Crystal  Symmetry  System  Functional  Result  observed
gallium arsenide (GaAs)  F-43m, cubic  cell parameters taken from GaP  hybrid DFT (HSE06)  calculated band gap 1.86 eV  unstrained GaAs (sphalerite, F-43m): band gap 1.42 eV (298 K)
Al2BaHfO6  Imm2, orthorhombic  -  SCAN  calculated smallest direct gap 4.326 eV  -
K4SnO4  P-43m  -  HSE06@PBE  calculated smallest direct gap 4.287 eV  -
Ba2AlTaO6  P4/mmm  -  DFT (LDA)  hole mass (harmonic mean over directions) 1.357 m_e  -